PBEsol predicts that Pt substituting for Cu (next to 2 Ag and 10 Cu) in NiAg2Cu5 [Pmmm] (1 in 20) has a D(E) averaged from about 0.4 eV below to about 0.4 eV above EF of 0.439 states/eV per atom.